First-principles data

RPBE gives silicon(IV) oxide [P3$_{1}$21, #152] (trigonal α-quartz lattice, (11$\bar{2}$0)[0001] shear loading, other strains unconstrained) (remark: the indices depend on the axes' setting, which may be turned 180° about c from the usual one) a shear stress (true) at 8.8% applied shear strain of 3.96 GPa, a shear stress (true) at 10.5% applied shear strain of 4.96 GPa, a shear stress (true) at 14% applied shear strain of 7.08 GPa, a shear stress (true) at 17.5% applied shear strain of 9.24 GPa, a shear stress (true) at 21% applied shear strain of 11.4 GPa and a shear stress (true) at 24.5% applied shear strain of 13.7 GPa.

PBEsol predicts that ZrB2 [P6/mmm] (AlB2-type structure, in shear on (0001) along [1-100], other stresses relaxed) (remark: past the first instability in r2SCAN) has a shear stress (true) at 24.5% applied shear strain of 43.5 GPa, a shear stress (true) at 28% applied shear strain of 43.9 GPa and a shear stress (true) at 31.5% applied shear strain of 42.5 GPa.

RPBE predicts that Fe [Im-3m] (in shear on (110) along [1-11], other stresses relaxed) (remark: functionals differ widely for this metal) has a shear stress (true) at 19.2% applied shear strain of 6.06 GPa and a shear stress (true) at 21% applied shear strain of 5.84 GPa.

r2SCAN predicts that titanium(III) nitride [Fm$\bar{3}$m, #225] ((110)[1$\bar{1}$0] shear loading, all other σ$_{ij}$ = 0) (remark: past the first instability in r2SCAN) has a shear stress (true) at 14% applied shear strain of 27.8 GPa, a shear stress (true) at 17.5% applied shear strain of 30.2 GPa, a shear stress (true) at 21% applied shear strain of 30.6 GPa and a shear stress (true) at 24.5% applied shear strain of 29.9 GPa.

RPBE gives an ordered alloy formed by replacing 1 out of every 8 In atoms with Ga in indium monophosphide [F$\bar{4}$3m, #216] (F$\bar{4}$3m In$_{7}$GaP$_{8}$ cell, zero net charge, (111)[11$\bar{2}$] shear deformation with all other strains free to relax) a shear stress (true) at 42% applied shear strain of 4.47 GPa.

PBEsol gives an ordered alloy with Cd on 1 of 8 Al sites in AlN [P63mc] (wurtzite structure, neutral Al7CdN8 cell of symmetry P3m1, in shear on (10-10) along [-12-10], other stresses relaxed) (remark: the magnetic moment jumps along the path) a shear stress (true) at 21% applied shear strain of 13.3 GPa, a shear stress (true) at 22.3% applied shear strain of 13.4 GPa, a shear stress (true) at 24.5% applied shear strain of 13.2 GPa and a shear stress (true) at 28% applied shear strain of 10.3 GPa.

RPBE gives an ordered alloy with B on 1 of 8 Si sites in Si [Fd-3m] (neutral Si7B cell of symmetry P-43m, in shear on (111) along [11-2], other stresses relaxed) a shear stress (true) at 1.4% applied shear strain of 0.50 GPa, a shear stress (true) at 3.5% applied shear strain of 1.22 GPa, a shear stress (true) at 7% applied shear strain of 2.59 GPa, a shear stress (true) at 10.5% applied shear strain of 4.03 GPa, a shear stress (true) at 14% applied shear strain of 5.43 GPa and a shear stress (true) at 17.5% applied shear strain of 6.60 GPa.

PBEsol gives lithium metaniobate [R3c, #161] (LiNbO$_{3}$ structure, sheared on the (11$\bar{2}$0) plane in the [1$\bar{1}$00] direction, all other stresses zero) a shear stress (true) at 19.2% applied shear strain of 8.87 GPa and a shear stress (true) at 21% applied shear strain of 6.08 GPa.